PET-OMat-S (machine-learned potential) gives Al12Nb (Im-3, #204) a compression modulus of 80 GPa. r2SCAN+rVV10 gives rock-salt potassium chloride a compression modulus of 21 GPa. In the lab, it shows a bulk modulus of 17.4 GPa (ultrasonic). DFT (r2SCAN) predicts that MoTi (Cmmm, #65) has a compression modulus of 184 GPa. DFT-PBE gives TiGeO4 (Cmmm, #65) a compression modulus of 204 GPa.